Calculated properties

When the gas-phase ion-pair formation e⁻ + ZnMe(CH2tBu) → ZnMe⁻ + CH2tBu⁺ (rearranged) + e⁻ is calculated with r²SCAN-D4//ωB97X-D3(BJ) (remark: not checked against measurements), the thermochemical threshold at 0 K is 8.54 eV.